BLYP run on D023 ZrAl3 [I4/mmm], (100) surface, 10.0 Å film finished: density of states within about 0.2 eV of the Fermi energy = 0.418 states/eV per atom
LDA run on double perovskite Ba2LiReO6 [Fm-3m, No. 225] (remark: doubtful) finished: orientationally averaged effective hole mass (harmonic average) = 2.269 m0